When a neutral Se vacancy (site 6 of 6) in Cd4SSe3 (Pm) (32-atom cell) is calculated with HSE06, the mean radial shift ⟨Δr⟩ of the defect's first neighbours (negative if inward) is -0.252 Å and the largest displacement of a host atom is 0.714 Å.